Simulation summary

According to HSE06, CsCdBiCl6 in P312 has a computed smallest direct gap of 5.099 eV, a shear modulus (Hill average) of 4.81 GPa, a Young's modulus (Hill average) of 12.84 GPa, an elastic constant C11 of 25.82 GPa, an elastic constant C12 of 14.84 GPa and an elastic constant C13 of 8.77 GPa.
At the HISS level, Ga4Te3Se3 in P1 (at 4 GPa) shows a computed smallest direct gap of 2.283 eV.